Si nitride Si-N bond cleavage by HF2⁻ (Si(NH2)3-NHSi(OH)3 cluster, aqueous phase), with 3 extra explicit water molecules and 1 M etchant, via an associative route by ωB97M-V/SMD//B3LYP-D4 (remark: this method missed its lab check; probably overstates the barrier, as another protonated group would leave first; ωB97M-V's Si-N barriers are far below those from measured etch rates) → gas-phase ΔE_el part of the activation Gibbs energy at 25 °C 59.0 kJ/mol, solvation contribution to the Gibbs free energy of activation (implicit solvent, 25 °C) -8.3 kJ/mol, zero-point vibrational energy (ZPVE) contribution to the Gibbs energy of activation at 25 °C -10.5 kJ/mol, ΔH_therm contribution to ΔG‡(25 °C) -5.1 kJ/mol, activation entropy term −TΔS‡ at 25 °C 13.0 kJ/mol
Ga(OH)2(H2O)–OGa(OH)2(H2O) + H3O⁺(aq) (Ga–O acid hydrolysis, Ga2O3 cluster model), 3 extra explicit H2O, [etchant] = 1 M, hydrolysis pathway by ωB97M-V/SMD//B3LYP-D4 (remark: this method missed its lab check; the metal has fewer neighbors than in many solids, so may react far more easily than its film; the metal may hold too few waters; ωB97M-V's barriers on metals are below measured ones; forms with a further bridge, which can be much lower, were left out) → gas-phase ΔE_el part of the activation Gibbs energy at 25 °C 46.0 kJ/mol, solvation contribution to the Gibbs free energy of activation (implicit solvent, 25 °C) -1.7 kJ/mol, zero-point vibrational energy (ZPVE) contribution to the Gibbs energy of activation at 25 °C -7.0 kJ/mol, ΔH_therm contribution to ΔG‡(25 °C) -0.8 kJ/mol, activation entropy term −TΔS‡ at 25 °C 0.1 kJ/mol
the aqueous cleavage of the Si-Si bond of Si(SiH3)2(OH)-SiH3 (a cluster model of silicon) by HF2⁻, 1 further explicit water, etchant at 1 mol/L, associative path by ωB97M-V/SMD//B3LYP-D4 (remark: this method missed its lab check; rough, as its top isn't a saddle; with so few waters the separated reactants lie too high, so the etchant seems too reactive) → gas-phase ΔE_el part of the activation Gibbs energy at 25 °C -81.6 kJ/mol, solvation contribution to the Gibbs free energy of activation (implicit solvent, 25 °C) 100.9 kJ/mol, zero-point vibrational energy (ZPVE) contribution to the Gibbs energy of activation at 25 °C 4.6 kJ/mol, ΔH_therm contribution to ΔG‡(25 °C) -0.7 kJ/mol, activation entropy term −TΔS‡ at 25 °C 50.8 kJ/mol
aqueous cleavage of the Si-O bond of SiF-O at a corner of the cage Si4O6, whose other corners bear H (a cluster model of SiO2) by HF2⁻, with 3 extra explicit water molecules and 1 M etchant, via an associative route by ωB97M-V/SMD//B3LYP-D4 (remark: this method missed its lab check) → gas-phase ΔE_el part of the activation Gibbs energy at 25 °C -57.8 kJ/mol, solvation contribution to the Gibbs free energy of activation (implicit solvent, 25 °C) 31.0 kJ/mol, zero-point vibrational energy (ZPVE) contribution to the Gibbs energy of activation at 25 °C 5.9 kJ/mol, ΔH_therm contribution to ΔG‡(25 °C) 1.4 kJ/mol, activation entropy term −TΔS‡ at 25 °C 52.6 kJ/mol
the aqueous cleavage of the Y-O bond of Y(OH)2(H2O)-OY(OH)2(H2O) (a cluster model of Y2O3) by HF with H3O⁺, 3 further explicit waters, etchant at 1 mol/L, its parts already together, a path on which the metal first binds the new group by ωB97M-V/SMD//B3LYP-D4 (remark: this method missed its lab check; rough, as its top isn't a saddle; the metal has fewer neighbors than in many solids, so may react far more easily than its film; the metal may hold too few waters; ωB97M-V's barriers on metals are below measured ones; forms with a further bridge, which can be much lower, were left out) → gas-phase ΔE_el part of the activation Gibbs energy at 25 °C 77.9 kJ/mol, solvation contribution to the Gibbs free energy of activation (implicit solvent, 25 °C) -44.6 kJ/mol, zero-point vibrational energy (ZPVE) contribution to the Gibbs energy of activation at 25 °C 1.1 kJ/mol, ΔH_therm contribution to ΔG‡(25 °C) -3.4 kJ/mol, activation entropy term −TΔS‡ at 25 °C 8.0 kJ/mol
HF attack on a Si(OSiH3)F2-OSiH3 cluster representing SiO2 with Si–O bond rupture in aqueous medium, with 2 extra explicit water molecules and 1 M etchant, via an associative route by ωB97M-V/SMD//B3LYP-D4 (remark: this method missed its lab check; rough, as its top isn't a saddle) → gas-phase ΔE_el part of the activation Gibbs energy at 25 °C -6.0 kJ/mol, solvation contribution to the Gibbs free energy of activation (implicit solvent, 25 °C) -27.4 kJ/mol, zero-point vibrational energy (ZPVE) contribution to the Gibbs energy of activation at 25 °C 16.4 kJ/mol, ΔH_therm contribution to ΔG‡(25 °C) -5.6 kJ/mol, activation entropy term −TΔS‡ at 25 °C 65.1 kJ/mol
the aqueous cleavage of the Si-Si bond of SiH(SiH3)(OH)-SiH3 (a cluster model of silicon) by water, 3 further explicit waters, in pure water, associative path by ωB97M-V/SMD//B3LYP-D4 (remark: this method missed its lab check) → gas-phase ΔE_el part of the activation Gibbs energy at 25 °C 130.0 kJ/mol, solvation contribution to the Gibbs free energy of activation (implicit solvent, 25 °C) -76.3 kJ/mol, zero-point vibrational energy (ZPVE) contribution to the Gibbs energy of activation at 25 °C 2.4 kJ/mol, ΔH_therm contribution to ΔG‡(25 °C) -1.4 kJ/mol, activation entropy term −TΔS‡ at 25 °C 45.3 kJ/mol
the aqueous cleavage of the In-Sb bond of InCl2(H2O)-SbH2 (a cluster model of InSb) by water, 3 further explicit waters, in pure water, hydrolysis by ωB97M-V/SMD//B3LYP-D4 (remark: this method missed its lab check; the metal has fewer neighbors than in many solids, so may react far more easily than its film; the metal may hold too few waters; ωB97M-V's barriers on metals are below measured ones) → gas-phase ΔE_el part of the activation Gibbs energy at 25 °C 68.9 kJ/mol, solvation contribution to the Gibbs free energy of activation (implicit solvent, 25 °C) 14.2 kJ/mol, zero-point vibrational energy (ZPVE) contribution to the Gibbs energy of activation at 25 °C -7.4 kJ/mol, ΔH_therm contribution to ΔG‡(25 °C) -2.0 kJ/mol, activation entropy term −TΔS‡ at 25 °C 49.5 kJ/mol
Si nitride Si-N bond cleavage by HF2⁻ (Si(NH2)3-NHSiF3 cluster, aqueous phase), with 3 extra explicit water molecules and 1 M etchant, via an associative route by ωB97M-V/SMD//B3LYP-D4 (remark: this method missed its lab check; probably overstates the barrier, as another protonated group would leave first; ωB97M-V's Si-N barriers are far below those from measured etch rates) → gas-phase ΔE_el part of the activation Gibbs energy at 25 °C 56.1 kJ/mol, solvation contribution to the Gibbs free energy of activation (implicit solvent, 25 °C) 42.9 kJ/mol, zero-point vibrational energy (ZPVE) contribution to the Gibbs energy of activation at 25 °C -21.2 kJ/mol, ΔH_therm contribution to ΔG‡(25 °C) -1.8 kJ/mol, activation entropy term −TΔS‡ at 25 °C 2.2 kJ/mol
the aqueous oxidation of the Si-Si bond of Si(GeH3)2(OH)-SiH3 (a cluster model of SiGe) by H2O2, 3 further explicit waters, etchant at 1 mol/L, multistep oxidation by ωB97M-V/SMD//B3LYP-D4 (remark: this method missed its lab check) → gas-phase ΔE_el part of the activation Gibbs energy at 25 °C -0.9 kJ/mol, solvation contribution to the Gibbs free energy of activation (implicit solvent, 25 °C) 54.5 kJ/mol, zero-point vibrational energy (ZPVE) contribution to the Gibbs energy of activation at 25 °C 1.4 kJ/mol, ΔH_therm contribution to ΔG‡(25 °C) -3.7 kJ/mol, activation entropy term −TΔS‡ at 25 °C 62.1 kJ/mol
HF attack on a Ge(GeH3)(SiH3)(OH)-SiH3 cluster representing SiGe with Ge–Si bond rupture in aqueous medium, 1 M etchant, +3 explicit H2O, direct reaction, no adduct formed by ωB97M-V/SMD//B3LYP-D4 (remark: this method missed its lab check; ωB97M-V's barriers for Ge and SiGe are far above those from measured etch rates) → gas-phase ΔE_el part of the activation Gibbs energy at 25 °C 128.7 kJ/mol, solvation contribution to the Gibbs free energy of activation (implicit solvent, 25 °C) -20.0 kJ/mol, zero-point vibrational energy (ZPVE) contribution to the Gibbs energy of activation at 25 °C -6.7 kJ/mol, ΔH_therm contribution to ΔG‡(25 °C) 0.3 kJ/mol, activation entropy term −TΔS‡ at 25 °C 51.8 kJ/mol
hydrolysis of the Ga–O bond in the Ga2O3 cluster model Ga(OH)F(H2O)-OGa(OH)2(H2O) by H2O in aqueous solution, model with 3 extra explicit waters, bond hydrolysis in pure water by ωB97M-V/SMD//B3LYP-D4 (remark: this method missed its lab check; the metal has fewer neighbors than in many solids, so may react far more easily than its film; the metal may hold too few waters; ωB97M-V's barriers on metals are below measured ones; forms with a further bridge, which can be much lower, were left out) → gas-phase ΔE_el part of the activation Gibbs energy at 25 °C 39.6 kJ/mol, solvation contribution to the Gibbs free energy of activation (implicit solvent, 25 °C) -16.5 kJ/mol, zero-point vibrational energy (ZPVE) contribution to the Gibbs energy of activation at 25 °C 0.4 kJ/mol, ΔH_therm contribution to ΔG‡(25 °C) -2.6 kJ/mol, activation entropy term −TΔS‡ at 25 °C 5.9 kJ/mol
aqueous oxidation of the Si-Si bond of Si(SiH3)(CH3)(OH)-SiH3 (a cluster model of silicon with carbon) by H2O2, 3 extra explicit H2O, [etchant] = 1 M, multistep oxidation pathway by ωB97M-V/SMD//B3LYP-D4 (remark: this method missed its lab check) → gas-phase ΔE_el part of the activation Gibbs energy at 25 °C 6.0 kJ/mol, solvation contribution to the Gibbs free energy of activation (implicit solvent, 25 °C) 53.1 kJ/mol, zero-point vibrational energy (ZPVE) contribution to the Gibbs energy of activation at 25 °C 2.8 kJ/mol, ΔH_therm contribution to ΔG‡(25 °C) -3.8 kJ/mol, activation entropy term −TΔS‡ at 25 °C 61.1 kJ/mol
the aqueous cleavage of the Ge-H bond of GeH(GeH3)2-H (a cluster model of germanium) by water (helped by HF), 3 further explicit waters, etchant at 1 mol/L, direct path with no adduct by ωB97M-V/SMD//B3LYP-D4 (remark: this method missed its lab check; ωB97M-V's barriers for Ge and SiGe are far above those from measured etch rates) → gas-phase ΔE_el part of the activation Gibbs energy at 25 °C 135.0 kJ/mol, solvation contribution to the Gibbs free energy of activation (implicit solvent, 25 °C) -39.5 kJ/mol, zero-point vibrational energy (ZPVE) contribution to the Gibbs energy of activation at 25 °C 2.1 kJ/mol, ΔH_therm contribution to ΔG‡(25 °C) 0.9 kJ/mol, activation entropy term −TΔS‡ at 25 °C 53.9 kJ/mol
aqueous Si(GeH3)(OH)2-GeH3 + F⁻ reaction (Si–Ge cleavage, SiGe cluster model), with 3 extra explicit water molecules and 1 M etchant, via an associative route by ωB97M-V/SMD//B3LYP-D4 (remark: this method missed its lab check; ωB97M-V's barriers for Ge and SiGe are far above those from measured etch rates) → gas-phase ΔE_el part of the activation Gibbs energy at 25 °C -111.0 kJ/mol, solvation contribution to the Gibbs free energy of activation (implicit solvent, 25 °C) 79.1 kJ/mol, zero-point vibrational energy (ZPVE) contribution to the Gibbs energy of activation at 25 °C 13.7 kJ/mol, ΔH_therm contribution to ΔG‡(25 °C) -3.7 kJ/mol, activation entropy term −TΔS‡ at 25 °C 63.1 kJ/mol
oxidation of the Al–Sb bond in the AlSb cluster model Al(OH)2(H2O)-SbH2 by Br2 in aqueous solution, 3 additional explicit water molecules, 1 M etchant, single-step oxidation by ωB97M-V/SMD//B3LYP-D4 (remark: this method missed its lab check; the metal has fewer neighbors than in many solids, so may react far more easily than its film; the metal may hold too few waters; ωB97M-V's barriers on metals are below measured ones) → gas-phase ΔE_el part of the activation Gibbs energy at 25 °C -29.3 kJ/mol, solvation contribution to the Gibbs free energy of activation (implicit solvent, 25 °C) -16.0 kJ/mol, zero-point vibrational energy (ZPVE) contribution to the Gibbs energy of activation at 25 °C 10.4 kJ/mol, ΔH_therm contribution to ΔG‡(25 °C) -5.3 kJ/mol, activation entropy term −TΔS‡ at 25 °C 68.9 kJ/mol
breaking of the Ge-Ge bond by HF in aqueous solution (SiGe modeled as the cluster Ge(SiH3)2(OH)-GeH3), 1 M etchant, +3 explicit H2O, direct reaction, no adduct formed by ωB97M-V/SMD//B3LYP-D4 (remark: this method missed its lab check; ωB97M-V's barriers for Ge and SiGe are far above those from measured etch rates) → gas-phase ΔE_el part of the activation Gibbs energy at 25 °C 136.2 kJ/mol, solvation contribution to the Gibbs free energy of activation (implicit solvent, 25 °C) -47.4 kJ/mol, zero-point vibrational energy (ZPVE) contribution to the Gibbs energy of activation at 25 °C -2.5 kJ/mol, ΔH_therm contribution to ΔG‡(25 °C) 0.3 kJ/mol, activation entropy term −TΔS‡ at 25 °C 51.7 kJ/mol
the aqueous cleavage of the Si-Si bond of SiH(OSiH3)2-SiH3 (a cluster model of silicon's native oxide) by water, 3 further explicit waters, in pure water, associative path by ωB97M-V/SMD//B3LYP-D4 (remark: this method missed its lab check) → gas-phase ΔE_el part of the activation Gibbs energy at 25 °C 139.6 kJ/mol, solvation contribution to the Gibbs free energy of activation (implicit solvent, 25 °C) -93.8 kJ/mol, zero-point vibrational energy (ZPVE) contribution to the Gibbs energy of activation at 25 °C 2.8 kJ/mol, ΔH_therm contribution to ΔG‡(25 °C) -4.2 kJ/mol, activation entropy term −TΔS‡ at 25 °C 55.0 kJ/mol
splitting of the silicon model compound Si(SiH3)3-SiH3 at the Si-Si bond by the OH⁻ anion in water, 1 M etchant, +3 explicit H2O, direct reaction, no adduct formed by ωB97M-V/SMD//B3LYP-D4 (remark: this method missed its lab check) → gas-phase ΔE_el part of the activation Gibbs energy at 25 °C -75.0 kJ/mol, solvation contribution to the Gibbs free energy of activation (implicit solvent, 25 °C) 74.2 kJ/mol, zero-point vibrational energy (ZPVE) contribution to the Gibbs energy of activation at 25 °C 9.5 kJ/mol, ΔH_therm contribution to ΔG‡(25 °C) -1.8 kJ/mol, activation entropy term −TΔS‡ at 25 °C 58.4 kJ/mol
cleavage of the Si–Si bond in the Si cluster model SiH2(OH)-SiH(SiH3)2 by aqueous F⁻, with 3 extra explicit water molecules and 1 M etchant, via an associative route by ωB97M-V/SMD//B3LYP-D4 (remark: this method missed its lab check) → gas-phase ΔE_el part of the activation Gibbs energy at 25 °C -109.1 kJ/mol, solvation contribution to the Gibbs free energy of activation (implicit solvent, 25 °C) 72.0 kJ/mol, zero-point vibrational energy (ZPVE) contribution to the Gibbs energy of activation at 25 °C 13.5 kJ/mol, ΔH_therm contribution to ΔG‡(25 °C) -3.5 kJ/mol, activation entropy term −TΔS‡ at 25 °C 62.9 kJ/mol
aqueous-phase peroxyacetic acid oxidation of the Si-H bond in a Si(GeH3)2(SiH3)-H cluster representing SiGe, 3 additional explicit water molecules, 1 M etchant, single-step oxidation by ωB97M-V/SMD//B3LYP-D4 (remark: this method missed its lab check; B3LYP-D4 and ωB97M-V disagree, so the saddle may be misplaced; probably too high, as this functional overestimates saddles with a long O-O bond) → gas-phase ΔE_el part of the activation Gibbs energy at 25 °C 111.9 kJ/mol, solvation contribution to the Gibbs free energy of activation (implicit solvent, 25 °C) -20.4 kJ/mol, zero-point vibrational energy (ZPVE) contribution to the Gibbs energy of activation at 25 °C -3.9 kJ/mol, ΔH_therm contribution to ΔG‡(25 °C) 2.3 kJ/mol, activation entropy term −TΔS‡ at 25 °C 50.0 kJ/mol
Zr–N bond cleavage in Zr(OH)3-NHZr(OH)3 (a cluster model of an oxidized zirconium nitride surface) by HF2⁻ in aqueous solution, 3 additional explicit water molecules, 1 M etchant, pathway in which the metal first binds the incoming group by ωB97M-V/SMD//B3LYP-D4 (remark: this method missed its lab check; rough, as its top isn't a saddle; the metal has fewer neighbors than in many solids, so may react far more easily than its film; the metal may hold too few waters; ωB97M-V's barriers on metals are below measured ones; forms with a further bridge, which can be much lower, were left out) → gas-phase ΔE_el part of the activation Gibbs energy at 25 °C 98.8 kJ/mol, solvation contribution to the Gibbs free energy of activation (implicit solvent, 25 °C) -21.4 kJ/mol, zero-point vibrational energy (ZPVE) contribution to the Gibbs energy of activation at 25 °C -6.1 kJ/mol, ΔH_therm contribution to ΔG‡(25 °C) 3.3 kJ/mol, activation entropy term −TΔS‡ at 25 °C -8.7 kJ/mol
the aqueous cleavage of the B-O bond of B(OH)2-OB(OH)2 (a cluster model of B2O3) by HF2⁻, 3 further explicit waters, etchant at 1 mol/L, associative path by ωB97M-V/SMD//B3LYP-D4 (remark: this method missed its lab check) → gas-phase ΔE_el part of the activation Gibbs energy at 25 °C -67.0 kJ/mol, solvation contribution to the Gibbs free energy of activation (implicit solvent, 25 °C) 44.7 kJ/mol, zero-point vibrational energy (ZPVE) contribution to the Gibbs energy of activation at 25 °C 12.5 kJ/mol, ΔH_therm contribution to ΔG‡(25 °C) -3.2 kJ/mol, activation entropy term −TΔS‡ at 25 °C 60.2 kJ/mol
oxidation of the In–N bond in the InN cluster model In(OH)2(H2O)-NH2 by Br2 in aqueous solution, 3 extra explicit H2O, [etchant] = 1 M, multistep oxidation pathway by ωB97M-V/SMD//B3LYP-D4 (remark: this method missed its lab check; rough, as its top isn't a saddle; the metal has fewer neighbors than in many solids, so may react far more easily than its film; the metal may hold too few waters; ωB97M-V's barriers on metals are below measured ones) → gas-phase ΔE_el part of the activation Gibbs energy at 25 °C -115.1 kJ/mol, solvation contribution to the Gibbs free energy of activation (implicit solvent, 25 °C) 113.6 kJ/mol, zero-point vibrational energy (ZPVE) contribution to the Gibbs energy of activation at 25 °C 6.5 kJ/mol, ΔH_therm contribution to ΔG‡(25 °C) -5.0 kJ/mol, activation entropy term −TΔS‡ at 25 °C 65.8 kJ/mol
Si-O scission by HF with HOAc (aqueous, SiO2 modeled as the cluster Si(OH)3-OSiH3), associative reaction path, 1 M etchant as a preformed complex, 3 added explicit waters by ωB97M-V/SMD//B3LYP-D4 (remark: this method missed its lab check) → gas-phase ΔE_el part of the activation Gibbs energy at 25 °C -34.1 kJ/mol, solvation contribution to the Gibbs free energy of activation (implicit solvent, 25 °C) 10.1 kJ/mol, zero-point vibrational energy (ZPVE) contribution to the Gibbs energy of activation at 25 °C 12.4 kJ/mol, ΔH_therm contribution to ΔG‡(25 °C) -3.4 kJ/mol, activation entropy term −TΔS‡ at 25 °C 61.3 kJ/mol
wet chemical oxidation of the Si-Si bond of Si(OH)F2-SiH3 (Si cluster model) with aqueous H2O2, 3 extra explicit H2O, [etchant] = 1 M, multistep oxidation pathway by ωB97M-V/SMD//B3LYP-D4 (remark: this method missed its lab check) → gas-phase ΔE_el part of the activation Gibbs energy at 25 °C 2.8 kJ/mol, solvation contribution to the Gibbs free energy of activation (implicit solvent, 25 °C) 8.8 kJ/mol, zero-point vibrational energy (ZPVE) contribution to the Gibbs energy of activation at 25 °C 6.0 kJ/mol, ΔH_therm contribution to ΔG‡(25 °C) -4.7 kJ/mol, activation entropy term −TΔS‡ at 25 °C 62.9 kJ/mol
Si–N bond cleavage in Si(OH)3-N(SiH3)2 (silicon nitride cluster model) via acid hydrolysis with aqueous H3O⁺, with 3 extra explicit water molecules and 1 M etchant, via an associative route by ωB97M-V/SMD//B3LYP-D4 (remark: this method missed its lab check; ωB97M-V's Si-N barriers are far below those from measured etch rates) → gas-phase ΔE_el part of the activation Gibbs energy at 25 °C -97.2 kJ/mol, solvation contribution to the Gibbs free energy of activation (implicit solvent, 25 °C) 87.0 kJ/mol, zero-point vibrational energy (ZPVE) contribution to the Gibbs energy of activation at 25 °C 17.3 kJ/mol, ΔH_therm contribution to ΔG‡(25 °C) -5.2 kJ/mol, activation entropy term −TΔS‡ at 25 °C 65.6 kJ/mol
Si–Si acid hydrolysis of SiH2(SiH3)-SiH3 (silicon cluster model, aqueous, with H3O⁺), 1 M etchant, +3 explicit H2O, direct reaction, no adduct formed by ωB97M-V/SMD//B3LYP-D4 (remark: this method missed its lab check; probably too high, as the hydronium must stay beside the bond) → gas-phase ΔE_el part of the activation Gibbs energy at 25 °C 155.7 kJ/mol, solvation contribution to the Gibbs free energy of activation (implicit solvent, 25 °C) -31.5 kJ/mol, zero-point vibrational energy (ZPVE) contribution to the Gibbs energy of activation at 25 °C -1.7 kJ/mol, ΔH_therm contribution to ΔG‡(25 °C) -4.1 kJ/mol, activation entropy term −TΔS‡ at 25 °C 59.8 kJ/mol
the aqueous cleavage of the Si-Si bond of Si(OSiH3)(SiH3)(OH)-SiH3 (a cluster model of silicon with oxygen) by HF2⁻, 3 further explicit waters, etchant at 1 mol/L, associative path by ωB97M-V/SMD//B3LYP-D4 (remark: this method missed its lab check) → gas-phase ΔE_el part of the activation Gibbs energy at 25 °C -109.2 kJ/mol, solvation contribution to the Gibbs free energy of activation (implicit solvent, 25 °C) 90.7 kJ/mol, zero-point vibrational energy (ZPVE) contribution to the Gibbs energy of activation at 25 °C 10.3 kJ/mol, ΔH_therm contribution to ΔG‡(25 °C) -1.6 kJ/mol, activation entropy term −TΔS‡ at 25 °C 57.4 kJ/mol
H3PO4-assisted Si-O hydrolysis step in aqueous etching of SiO2 (modeled by the Si(OSiH3)(OH)2-OSiH3 cluster), with 3 extra explicit water molecules and 1 M etchant, via an associative route by ωB97M-V/SMD//B3LYP-D4 (remark: this method missed its lab check) → gas-phase ΔE_el part of the activation Gibbs energy at 25 °C -55.7 kJ/mol, solvation contribution to the Gibbs free energy of activation (implicit solvent, 25 °C) 62.2 kJ/mol, zero-point vibrational energy (ZPVE) contribution to the Gibbs energy of activation at 25 °C 14.5 kJ/mol, ΔH_therm contribution to ΔG‡(25 °C) -7.1 kJ/mol, activation entropy term −TΔS‡ at 25 °C 73.7 kJ/mol
the aqueous cleavage of the Ge-O bond of GeCl(OH)2-OGeH3 (a cluster model of GeO2) by HF, 3 further explicit waters, etchant at 1 mol/L, associative path by ωB97M-V/SMD//B3LYP-D4 (remark: this method missed its lab check) → gas-phase ΔE_el part of the activation Gibbs energy at 25 °C -33.1 kJ/mol, solvation contribution to the Gibbs free energy of activation (implicit solvent, 25 °C) 7.3 kJ/mol, zero-point vibrational energy (ZPVE) contribution to the Gibbs energy of activation at 25 °C 4.3 kJ/mol, ΔH_therm contribution to ΔG‡(25 °C) -1.9 kJ/mol, activation entropy term −TΔS‡ at 25 °C 55.9 kJ/mol
the aqueous cleavage of the Si-O bond of Si(OH)2F-OSi(OH)3 (a cluster model of SiO2) by HF with HCl, 3 further explicit waters, etchant at 1 mol/L, its parts already together, associative path by ωB97M-V/SMD//B3LYP-D4 (remark: this method missed its lab check) → gas-phase ΔE_el part of the activation Gibbs energy at 25 °C -81.6 kJ/mol, solvation contribution to the Gibbs free energy of activation (implicit solvent, 25 °C) 41.1 kJ/mol, zero-point vibrational energy (ZPVE) contribution to the Gibbs energy of activation at 25 °C 17.5 kJ/mol, ΔH_therm contribution to ΔG‡(25 °C) -3.5 kJ/mol, activation entropy term −TΔS‡ at 25 °C 63.9 kJ/mol